Computed values

Crystal; Symmetry; System; Functional; Remark; Result
ReMo2TiTe8; #187; external pressure of 3 GPa; rev-vdW-DF2; -; DOS within ~0.4 eV of EF 0.456 states/eV per atom
Sc3AlN4; P-43m; +1.5% uniaxial strain along [110]; GW (G₀W₀@PBE); -; calculated electronic band gap 3.46 eV
wurtzite beryllium telluride; #186; -; GFN1-xTB (tight binding); -; "Hill shear modulus 59.07 GPa; Young's modulus (Voigt–Reuss–Hill average) 144.9 GPa; C11 172.7 GPa; C12 53.37 GPa; C13 35.18 GPa; C33 201.5 GPa"
SnTiSr2O6; #225; -; DFT-r2SCAN; doubtful: it includes the strain energy of another functional's geometry; formation energy from the elements -2.99 eV atom⁻¹